- amorphous In2O3, In atom (bonded to 5 O at 2.06 to 2.23 Å), defect-free, quenched sample 1: HSE06 on r2SCAN geometries (remark: such values missed their lab check, which had only other elements; a learned potential made the glass) nuclear quadrupole interaction constant C_Q(¹¹⁵In) 210 MHz